Simulation summary

## K2AgVCl6 (P-3m1), neutral K vacancy, 30-atom cell, from the pure elements
PBEsol results
defect formation energy: 3.2 eV

## BaLa2Zn3 (P4/mmm)
BEEF-vdW results
density of states within about 0.4 eV of the Fermi level: 0.951 states/eV per atom

## Chevrel-phase Mo3Te4
HSE06 results
computed widest gap near the Fermi level: 0.952 eV
experimental value: band gap 0 eV (hR15, a metal, no gap)

## Pb2STe (C2/m), (001) surface, 21.5 Å film
LDA results
ionization potential: 4.4 eV

## CsTiSeS2(100) (P-1), t_film = 16.1 Å
HSE06 results
mean distance to the nearest neighbour: 2.532 Å
distance between the film's outermost nuclei: 14.44 Å
shortest distance between two atoms: 2.145 Å

## Ag4In (I4/m)
PBEsol results
energy of formation: -0.1 eV per atom

## ZrMnZn4 (F-43m), neutral interstitial oxygen, 24-atom host supercell
r2SCAN results
density of states within about 0.4 eV of the Fermi level: 0.473 states/eV per atom
spin polarisation near the Fermi level: -22.74 %
net spin moment of the cell: 7.601 μB
largest spin moment on one atom: 3.632 μB

## RuNi4Si10 (R-3m)
PBEsol results
energy of formation: -0.4 eV per atom

## In2Ta2CO7 (P-1), dopants close together
r2SCAN results
shortest distance between the two C atoms: 1.373 Å

## KLaYMnO5 (Imm2)
HSE06 results
net moment: 0.4 μB per atom

## TaRu2Ge (I4/mmm), (100) surface, 10.3 Å film
r2SCAN results
mean distance to the nearest neighbour: 2.625 Å
distance between the film's outermost nuclei: 8.626 Å
shortest distance between two atoms: 2.580 Å

## Nb6Mn3O11 (P-3m1), neutral interstitial argon, 40-atom host supercell
PBEsol+DMFT results
remark: not the ground state
largest lasting moment of a d shell in the paramagnet: 4.858 μB
largest instantaneous moment of a d shell: 4.873 μB

## Mg2ScSn3(010) (Cmmm), t_film = 14.3 Å
r2SCAN results
mean distance to the nearest neighbour: 3.090 Å
distance between the film's outermost nuclei: 11.85 Å
shortest distance between two atoms: 3.089 Å

## 2H-niobium disulfide (P63/mmc), zinc incorporated on the niobium sublattice, 1/8 substitution
r2SCAN results
remark: doubtful: the cells may differ in a second way, such as a distortion that only some of them made, so their differences needn't come from the stated change
density of states within about 0.4 eV of the Fermi level: 0.558 states/eV per atom

## InPd4Sb3(010) (Imm2), t_film = 11.2 Å
r2SCAN results
mean distance to the nearest neighbour: 2.677 Å
distance between the film's outermost nuclei: 11.09 Å
shortest distance between two atoms: 2.595 Å

## Sr2MnBiO6 (C2/m)
r2SCAN results
density of states within about 0.4 eV of the Fermi level: 0.141 states/eV per atom
spin polarisation near the Fermi level: -6.18 %
largest spin moment on one atom: 3.008 μB

## Ta3Ge2 (P4/mbm), (100) surface, 6.8 Å film
r2SCAN results
work function: 4.5 eV

## RhPtPd2Ga2 (Pmc21)
PBEsol results
bulk modulus: 202 GPa

## CaIr2Al9 (P6/mmm), copper incorporated on the iridium sublattice, 16.7% Cu doping
HSE06 results
density of states within about 0.4 eV of the Fermi level: 0.209 states/eV per atom

## CeNiSb2 (P4/nmm), neutral Ni vacancy, 32-atom cell, from the pure elements
AM05 results
remark: doubtful: it includes the strain energy of another functional's geometry
defect formation energy: 0.5 eV

## Ag2HgSiS2Se2 (C2), arsenic incorporated on the selenium sublattice, 1/8 substitution
r2SCAN results
computed widest gap near the Fermi level: 0.368 eV
computed gap between filled and empty levels: 0.000 eV

## Hf4TiN5 (I4/m)
SevenNet-l3i5 (machine-learned potential) results
energy of formation: -1.8 eV per atom

## BeZnTeSe (Pmc21)
PET-MAD-S 1.6+D3(BJ) (machine-learned potential) results
energy of formation: -0.6 eV per atom

## Ge2SeTe (Pmc21), 2D sheet, 3 layers thick
LDA results
remark: doubtful: the cells may differ in a second way, such as a distortion that only some of them made, so their differences needn't come from the stated change
ionization potential: 4.2 eV